Fe2Pt2NiAuCu2 (space group P-4m2) (1 + 1 superlattice) was studied in DFT (LDA), where its volume per atom equals 12.7 A^3/atom.